Computed values

| Formula | Space group | Theory | Remark | Net moment [μB per atom] |
|---|---|---|---|---|
| GePH | R3m | HSE06+D3 | - | 0.00 |
| TaVO4 | I41md | r2SCAN+U | - | 0.33 |
| TiAlSi | P4/nmm | r²SCAN | - | 0.00 |
| Sr₂TiGeO₆ | P4/mmm | r²SCAN | - | 0.00 |
| Fe7N2 | C2221 | r²SCAN | - | 2.00 |
| ScTiN | R3̄m | r²SCAN | the magnetic order is undecided | 0.00 |
| MgF2 | Pnma | r2SCAN+rVV10 | - | 0.00 |
| CoAsO₄ | I4₁md | r2SCAN+U | - | 0.00 |
| Sc₂Ni₃ZnSb₃ | Imm2 | r2SCAN+rVV10 | - | 0.00 |
| La₁₆Ni₇VO₂₄F₁₆ | P1̄ | r2SCAN+U | the magnetic order is undecided | 0.08 |
| ScHfO₃(OH) | P2₁/c | r²SCAN | - | 0.00 |
| Rb2CdZnH2Te2 | Pmc21 | r2SCAN+rVV10 | - | 0.00 |